DFT results

wurtzite AlN [P63mc], interstitial B
functional: r²SCAN
closest boron–nitrogen distance, charge state +3: 1.50 Å
closest boron–nitrogen distance, charge state 0: 1.35 Å
closest boron–nitrogen distance, charge state -1: 1.41 Å
closest boron–nitrogen distance, charge state -2: 1.47 Å
closest boron–nitrogen distance, charge state -3: 1.57 Å

beta-silicon nitride, B interstitial defect
functional: r²SCAN
remark: the guest may have taken a host atom's site
closest boron–nitrogen distance, charge state +1: 1.47 Å
closest boron–nitrogen distance, charge state 0: 1.52 Å

indium(III) nitride, B interstitial defect
functional: HSE06
closest boron–nitrogen distance, charge state +3: 1.51 Å

ordered Sc₀.₁₂₅Al₀.₈₇₅N [Cm], B replacing N, ordered compound, not a random alloy, Wyckoff site 2a, 4 × Al at d_avg = 1.94 Å
functional: HSE06
closest boron–nitrogen distance, charge state +4: 1.48 Å
B dopant offset from the lattice site at q = +4: 1.89 Å
closest boron–aluminum distance, charge state +1: 2.18 Å
B dopant offset from the lattice site at q = +1: 0.03 Å
closest boron–aluminum distance, charge state 0: 2.11 Å
B dopant offset from the lattice site at q = 0: 0.04 Å

GaAl7N8 [Cm], B on N's site, an ordered alloy, on the 4b site with 3 Al + 1 Ga neighbours at a mean 1.90 Å
functional: r²SCAN
remark: this charge state isn't settled
closest boron–nitrogen distance, charge state +4: 1.50 Å
B dopant offset from the lattice site at q = +4: 2.48 Å
closest boron–gallium distance, charge state +1: 2.07 Å
B dopant offset from the lattice site at q = +1: 0.04 Å

Ta3N5 [Cmcm], B on Ta's site, on the 8f site with 6 N neighbours at a mean 2.09 Å
functional: DD-RSH-CAM
remark: this charge state isn't settled
closest boron–nitrogen distance, charge state +4: 1.45 Å
B dopant offset from the lattice site at q = +4: 1.07 Å
closest boron–nitrogen distance, charge state -2: 1.46 Å
B dopant offset from the lattice site at q = -2: 1.04 Å

ordered In₀.₁₂₅Al₀.₈₇₅N [Cm], B replacing In, chemically ordered alloy
functional: r²SCAN
closest boron–nitrogen distance, charge state +1: 1.64 Å
B dopant offset from the lattice site at q = +1: 0.09 Å
closest boron–nitrogen distance, charge state 0: 1.67 Å
B dopant offset from the lattice site at q = 0: 0.04 Å